{"formula": "Bi₂GaO₆Ru", "sg": "P4/mmm", "case": "8 GPa", "xc": "vdW-DF-C09", "mean density of states in a window of roughly ±0.2 eV centred on EF [states/eV per atom]": 0.422, "spin polarisation in the vicinity of the Fermi level [%]": -4.29, "largest atomic spin magnetic moment [μ_B]": 0.469}
{"formula": "Cu₂La", "sg": "P6/mmm", "case": "2 GPa", "xc": "r2SCAN", "mean density of states in a window of roughly ±0.2 eV centred on EF [states/eV per atom]": 0.562, "mean Fermi velocity ⟨vF⟩ [10⁵ m/s]": 5.804}
{"formula": "MoSe₆TaV₂", "sg": "R3", "xc": "revTPSS", "remark": "doubtful", "mean density of states in a window of roughly ±0.2 eV centred on EF [states/eV per atom]": 0.348, "largest atomic spin magnetic moment [μ_B]": 2.019}
{"formula": "ThPt2Si2", "sg": "I4/mmm", "case": "on the lattice of ThNi2Si2", "xc": "AM05", "mean density of states in a window of roughly ±0.2 eV centred on EF [states/eV per atom]": 0.488}